DFT results

indium dangling bond with two P neighbours and one O neighbour plus an added Cl atom, near a HfO2/InP(001) (In-terminated) interface, within InP at 1.0 Å from interface 2, formed by HfO2 and the lower InP(001) surface ending in a cation plane by HSE06 (remark: one site in one model; the site was built around H, so may be tight; a lower structure may be missing; the passivant also bonds to other atoms; not checked against measurements) -> energy gain upon attaching an isolated chlorine atom with the electron chemical potential at the VBM of InP 2.58 eV, E_b vs. free Cl atom (E_F = E_v + E_g/2 in InP, > 0 if bound) 2.25 eV, Cl removal energy referenced to the free atom at E_F = E_v + E_g of InP (positive if bound) 2.91 eV
arsenic dangling bond with two Ga neighbours and one Al neighbour plus an added Cl atom, near an Al2O3/GaAs(001) (As-terminated) interface, interface 2: GaAs(001)/Al2O3, lower GaAs face, As termination, 1.0 Å into GaAs by HISS (remark: one site in one model; the site was built around H, so may be tight; a lower structure may be missing; the passivant also bonds to other atoms; not checked against measurements) -> energy gain upon attaching an isolated chlorine atom with the electron chemical potential at the VBM of GaAs 0.88 eV, E_b vs. free Cl atom (E_F = E_v + E_g/2 in GaAs, > 0 if bound) 1.69 eV, Cl removal energy referenced to the free atom at E_F = E_v + E_g of GaAs (positive if bound) 1.78 eV